Simulation summary

When LaTiO2S [P4/mmm, no. 123] is calculated with PBE, the mean atomic volume is 15.4 Å³/atom.
When ScIn2GaO6 [R3, no. 146] (uniaxial strain ∥ [11-20]: -0.8%) is calculated with LDA, the mean atomic volume is 11.3 Å³/atom.
We ran PBE on MgZn2O3 [P3m1, no. 156] (ordered, space group P3m1, 33% unlike pairs) and found that its mean atomic volume is 12.3 Å³/atom.
When In3GaTeSe3 [Pm, no. 6] is calculated with PET-MAD-S 1.6+D3(BJ) (machine-learned potential), the isotropic shear modulus μ (Hill approximation) is 15.59 GPa, the E_VRH is 39.47 GPa and the Poisson's ratio (Hill) is 0.266.
We ran PBEsol on InBN2 [P-4m2, no. 115] and found that its CBM effective mass is 0.16 m_e.
When a free-standing 2D crystal of As2Te2Se is calculated with revPBE, the conduction band minimum below the vacuum level is 3.87 eV.
When CuCo2 [C2/m, no. 12] is calculated with PBEsol, the calculated band gap is 0.00 eV.
When SnPtS4 [P2/m, no. 10] is calculated with GLLB-SC, the CBM effective mass is 0.49 m_e.